DFT results

hydroxylated α-Al₂O₃(0001) termination with 15.3 μ-OH/nm², Al atom (bonded to 3 Cl, and to 3 O of the surface) of intact adsorbed Al2Cl6, coverage 0.73 per nm²; HSE06 ΔSCF on r²SCAN+rVV10 geometries (remark: not checked against measurements; partly dissociated, with a bond stretched by over 18%); Al 2p3/2 core-level shift with respect to Al bound to 4 Cl atoms in gaseous Al₂Cl₆: -3.56 eV